Calculated properties

γ-Nb4N3 in I4/mmm, no. 139 by optB88-vdW//rev-vdW-DF2 (remark: not checked against measurements) → harmonic formation free energy at 200 °C relative to solid Nb and gaseous N2 at 1 bar -0.940 eV atom⁻¹, harmonic formation free energy at 300 °C relative to solid Nb and gaseous N2 at 1 bar -0.898 eV atom⁻¹, harmonic formation free energy at 400 °C relative to solid Nb and gaseous N2 at 1 bar -0.858 eV atom⁻¹
B82-Zr2Al by optB88-vdW//rev-vdW-DF2 (remark: not checked against measurements) → harmonic ΔG of formation at 200 °C -0.345 eV atom⁻¹, harmonic ΔG of formation at 300 °C -0.341 eV atom⁻¹, harmonic ΔG of formation at 400 °C -0.336 eV atom⁻¹
Pt5P2 in C2/c by optB88-vdW//rev-vdW-DF2 (remark: not checked against measurements) → harmonic Gibbs free energy of formation at 200 °C from solid Pt and black phosphorus -0.357 eV atom⁻¹, harmonic Gibbs free energy of formation at 300 °C from solid Pt and black phosphorus -0.356 eV atom⁻¹, harmonic Gibbs free energy of formation at 400 °C from solid Pt and black phosphorus -0.355 eV atom⁻¹
Ni3 Si2 in Cmcm, no. 63 by optB88-vdW//rev-vdW-DF2 (remark: not checked against measurements) → harmonic ΔG of formation at 200 °C -0.443 eV atom⁻¹, harmonic ΔG of formation at 300 °C -0.445 eV atom⁻¹, harmonic ΔG of formation at 400 °C -0.448 eV atom⁻¹
MoF5 in C2/m by RPBE//rev-vdW-DF2 (remark: not checked against measurements; has imaginary modes; open d shells are described poorly without a U) → harmonic formation free energy at 200 °C relative to solid Mo and gaseous F2 at 1 bar -2.078 eV atom⁻¹, harmonic formation free energy at 300 °C relative to solid Mo and gaseous F2 at 1 bar -2.017 eV atom⁻¹, harmonic formation free energy at 400 °C relative to solid Mo and gaseous F2 at 1 bar -1.956 eV atom⁻¹
Cu1 O1 in P4_2/mmc, no. 131 by rev-vdW-DF2 (remark: not checked against measurements; open d shells are described poorly without a U) → harmonic formation free energy at 200 °C relative to solid Cu and gaseous O2 at 1 bar -0.460 eV atom⁻¹, harmonic formation free energy at 300 °C relative to solid Cu and gaseous O2 at 1 bar -0.416 eV atom⁻¹, harmonic formation free energy at 400 °C relative to solid Cu and gaseous O2 at 1 bar -0.371 eV atom⁻¹
Al1 Cl3 in C2/m, no. 12 by r2SCAN+rVV10//rev-vdW-DF2 (remark: not checked against measurements) → harmonic formation free energy at 200 °C relative to solid Al and gaseous Cl2 at 1 bar -1.532 eV atom⁻¹, harmonic formation free energy at 300 °C relative to solid Al and gaseous Cl2 at 1 bar -1.470 eV atom⁻¹, harmonic formation free energy at 400 °C relative to solid Al and gaseous Cl2 at 1 bar -1.408 eV atom⁻¹
P1 Ta2 in Pnnm, no. 58 by RPBE//rev-vdW-DF2 (remark: not checked against measurements) → harmonic Gibbs free energy of formation at 200 °C from solid Ta and black phosphorus -0.705 eV atom⁻¹, harmonic Gibbs free energy of formation at 300 °C from solid Ta and black phosphorus -0.699 eV atom⁻¹, harmonic Gibbs free energy of formation at 400 °C from solid Ta and black phosphorus -0.692 eV atom⁻¹
V5P3 in P63/mcm by RPBE//rev-vdW-DF2 (remark: not checked against measurements) → harmonic Gibbs free energy of formation at 200 °C from solid V and black phosphorus -0.748 eV atom⁻¹, harmonic Gibbs free energy of formation at 300 °C from solid V and black phosphorus -0.741 eV atom⁻¹, harmonic Gibbs free energy of formation at 400 °C from solid V and black phosphorus -0.734 eV atom⁻¹
hexagonal ZrP in P63/mmc by r2SCAN+rVV10//rev-vdW-DF2 (remark: not checked against measurements) → harmonic Gibbs free energy of formation at 200 °C from solid Zr and black phosphorus -1.552 eV atom⁻¹, harmonic Gibbs free energy of formation at 300 °C from solid Zr and black phosphorus -1.545 eV atom⁻¹, harmonic Gibbs free energy of formation at 400 °C from solid Zr and black phosphorus -1.538 eV atom⁻¹
Ta5P3 in Pnma by optB88-vdW//rev-vdW-DF2 (remark: not checked against measurements) → harmonic Gibbs free energy of formation at 200 °C from solid Ta and black phosphorus -0.695 eV atom⁻¹, harmonic Gibbs free energy of formation at 300 °C from solid Ta and black phosphorus -0.690 eV atom⁻¹, harmonic Gibbs free energy of formation at 400 °C from solid Ta and black phosphorus -0.685 eV atom⁻¹
CoBr2 in P-3m1 by r2SCAN+rVV10//rev-vdW-DF2 (remark: not checked against measurements; open d shells are described poorly without a U) → harmonic formation free energy at 200 °C relative to solid Co and gaseous Br2 at 1 bar -0.614 eV atom⁻¹, harmonic formation free energy at 300 °C relative to solid Co and gaseous Br2 at 1 bar -0.566 eV atom⁻¹, harmonic formation free energy at 400 °C relative to solid Co and gaseous Br2 at 1 bar -0.518 eV atom⁻¹
MoI2 in Cmce by rev-vdW-DF2 (remark: not checked against measurements) → harmonic formation free energy at 200 °C relative to solid Mo and gaseous I2 at 1 bar -0.338 eV atom⁻¹, harmonic formation free energy at 300 °C relative to solid Mo and gaseous I2 at 1 bar -0.283 eV atom⁻¹, harmonic formation free energy at 400 °C relative to solid Mo and gaseous I2 at 1 bar -0.229 eV atom⁻¹
I3 Ru1 in Pmmn, no. 59 by optB88-vdW//rev-vdW-DF2 (remark: not checked against measurements) → harmonic formation free energy at 200 °C relative to solid Ru and gaseous I2 at 1 bar -0.118 eV atom⁻¹, harmonic formation free energy at 300 °C relative to solid Ru and gaseous I2 at 1 bar -0.058 eV atom⁻¹, harmonic formation free energy at 400 °C relative to solid Ru and gaseous I2 at 1 bar 0.000 eV atom⁻¹
CrB-type HfAl in Cmcm by rev-vdW-DF2 (remark: not checked against measurements) → harmonic ΔG of formation at 200 °C -0.378 eV atom⁻¹, harmonic ΔG of formation at 300 °C -0.373 eV atom⁻¹, harmonic ΔG of formation at 400 °C -0.369 eV atom⁻¹
Zr7P4 in C2/m by RPBE//rev-vdW-DF2 (remark: not checked against measurements) → harmonic Gibbs free energy of formation at 200 °C from solid Zr and black phosphorus -1.149 eV atom⁻¹, harmonic Gibbs free energy of formation at 300 °C from solid Zr and black phosphorus -1.143 eV atom⁻¹, harmonic Gibbs free energy of formation at 400 °C from solid Zr and black phosphorus -1.137 eV atom⁻¹
Cl3 W1 in R-3, no. 148 by rev-vdW-DF2 (remark: not checked against measurements; has imaginary modes; open d shells are described poorly without a U) → harmonic formation free energy at 200 °C relative to solid W and gaseous Cl2 at 1 bar -0.651 eV atom⁻¹, harmonic formation free energy at 300 °C relative to solid W and gaseous Cl2 at 1 bar -0.593 eV atom⁻¹, harmonic formation free energy at 400 °C relative to solid W and gaseous Cl2 at 1 bar -0.536 eV atom⁻¹
I3 Sc1 in R-3, no. 148 by optB88-vdW//rev-vdW-DF2 (remark: not checked against measurements) → harmonic formation free energy at 200 °C relative to solid Sc and gaseous I2 at 1 bar -1.362 eV atom⁻¹, harmonic formation free energy at 300 °C relative to solid Sc and gaseous I2 at 1 bar -1.304 eV atom⁻¹, harmonic formation free energy at 400 °C relative to solid Sc and gaseous I2 at 1 bar -1.247 eV atom⁻¹
Br4 Mo1 O1 in P-1, no. 2 by rev-vdW-DF2 (remark: not checked against measurements; has imaginary modes) → harmonic ΔGf(200 °C) with respect to Mo(s), O2(g, 1 bar) and Br2(g, 1 bar) -0.693 eV atom⁻¹, harmonic ΔGf(300 °C) with respect to Mo(s), O2(g, 1 bar) and Br2(g, 1 bar) -0.630 eV atom⁻¹, harmonic ΔGf(400 °C) with respect to Mo(s), O2(g, 1 bar) and Br2(g, 1 bar) -0.568 eV atom⁻¹
Cu2 O1 in Pn-3m, no. 224 by r2SCAN+rVV10//rev-vdW-DF2 (remark: not checked against measurements) → harmonic formation free energy at 200 °C relative to solid Cu and gaseous O2 at 1 bar -0.367 eV atom⁻¹, harmonic formation free energy at 300 °C relative to solid Cu and gaseous O2 at 1 bar -0.343 eV atom⁻¹, harmonic formation free energy at 400 °C relative to solid Cu and gaseous O2 at 1 bar -0.320 eV atom⁻¹
α-V2O5 by optB88-vdW//rev-vdW-DF2 (remark: not checked against measurements; has imaginary modes) → harmonic formation free energy at 200 °C relative to solid V and gaseous O2 at 1 bar -2.155 eV atom⁻¹, harmonic formation free energy at 300 °C relative to solid V and gaseous O2 at 1 bar -2.091 eV atom⁻¹, harmonic formation free energy at 400 °C relative to solid V and gaseous O2 at 1 bar -2.028 eV atom⁻¹
Al21 Pd8 in I4_1/a, no. 88 by rev-vdW-DF2 (remark: not checked against measurements; counts from a falsely ferromagnetic state of an element) → harmonic ΔG of formation at 200 °C -0.546 eV atom⁻¹, harmonic ΔG of formation at 300 °C -0.544 eV atom⁻¹, harmonic ΔG of formation at 400 °C -0.542 eV atom⁻¹
Ni1 P1 in Pbca, no. 61 by RPBE//rev-vdW-DF2 (remark: not checked against measurements) → harmonic Gibbs free energy of formation at 200 °C from solid Ni and black phosphorus -0.423 eV atom⁻¹, harmonic Gibbs free energy of formation at 300 °C from solid Ni and black phosphorus -0.422 eV atom⁻¹, harmonic Gibbs free energy of formation at 400 °C from solid Ni and black phosphorus -0.421 eV atom⁻¹
VBr3 in R-3 by optB88-vdW//rev-vdW-DF2 (remark: not checked against measurements; open d shells are described poorly without a U) → harmonic formation free energy at 200 °C relative to solid V and gaseous Br2 at 1 bar -0.913 eV atom⁻¹, harmonic formation free energy at 300 °C relative to solid V and gaseous Br2 at 1 bar -0.854 eV atom⁻¹, harmonic formation free energy at 400 °C relative to solid V and gaseous Br2 at 1 bar -0.796 eV atom⁻¹
skutterudite IrP3 by optB88-vdW//rev-vdW-DF2 (remark: not checked against measurements) → harmonic Gibbs free energy of formation at 200 °C from solid Ir and black phosphorus -0.599 eV atom⁻¹, harmonic Gibbs free energy of formation at 300 °C from solid Ir and black phosphorus -0.592 eV atom⁻¹, harmonic Gibbs free energy of formation at 400 °C from solid Ir and black phosphorus -0.584 eV atom⁻¹
B12 Hf1 in Fm-3m, no. 225 by RPBE//rev-vdW-DF2 (remark: not checked against measurements) → harmonic ΔG of formation at 200 °C -0.196 eV atom⁻¹, harmonic ΔG of formation at 300 °C -0.199 eV atom⁻¹, harmonic ΔG of formation at 400 °C -0.201 eV atom⁻¹
O47 W17 in P2/m, no. 10 by optB88-vdW//rev-vdW-DF2 (remark: not checked against measurements; its phonons are doubtful; open d shells are described poorly without a U) → harmonic formation free energy at 200 °C relative to solid W and gaseous O2 at 1 bar -2.042 eV atom⁻¹, harmonic formation free energy at 300 °C relative to solid W and gaseous O2 at 1 bar -1.976 eV atom⁻¹, harmonic formation free energy at 400 °C relative to solid W and gaseous O2 at 1 bar -1.910 eV atom⁻¹
alpha-PtI4 by RPBE//rev-vdW-DF2 (remark: not checked against measurements) → harmonic formation free energy at 200 °C relative to solid Pt and gaseous I2 at 1 bar 0.220 eV atom⁻¹, harmonic formation free energy at 300 °C relative to solid Pt and gaseous I2 at 1 bar 0.283 eV atom⁻¹, harmonic formation free energy at 400 °C relative to solid Pt and gaseous I2 at 1 bar 0.345 eV atom⁻¹
γ-brass Rh2Zn11 by optB88-vdW//rev-vdW-DF2 (remark: not checked against measurements) → harmonic ΔG of formation at 200 °C -0.222 eV atom⁻¹, harmonic ΔG of formation at 300 °C -0.220 eV atom⁻¹, harmonic ΔG of formation at 400 °C -0.217 eV atom⁻¹
Pd6P in P21/c by r2SCAN+rVV10//rev-vdW-DF2 (remark: not checked against measurements; counts from a falsely ferromagnetic state of an element) → harmonic Gibbs free energy of formation at 200 °C from solid Pd and black phosphorus -0.335 eV atom⁻¹, harmonic Gibbs free energy of formation at 300 °C from solid Pd and black phosphorus -0.337 eV atom⁻¹, harmonic Gibbs free energy of formation at 400 °C from solid Pd and black phosphorus -0.339 eV atom⁻¹
Br2 V1 in C2/m, no. 12 by rev-vdW-DF2 (remark: not checked against measurements; open d shells are described poorly without a U) → harmonic formation free energy at 200 °C relative to solid V and gaseous Br2 at 1 bar -0.776 eV atom⁻¹, harmonic formation free energy at 300 °C relative to solid V and gaseous Br2 at 1 bar -0.722 eV atom⁻¹, harmonic formation free energy at 400 °C relative to solid V and gaseous Br2 at 1 bar -0.668 eV atom⁻¹
CdCl2-type NiCl2 by RPBE//rev-vdW-DF2 (remark: not checked against measurements; open d shells are described poorly without a U) → harmonic formation free energy at 200 °C relative to solid Ni and gaseous Cl2 at 1 bar -0.316 eV atom⁻¹, harmonic formation free energy at 300 °C relative to solid Ni and gaseous Cl2 at 1 bar -0.264 eV atom⁻¹, harmonic formation free energy at 400 °C relative to solid Ni and gaseous Cl2 at 1 bar -0.212 eV atom⁻¹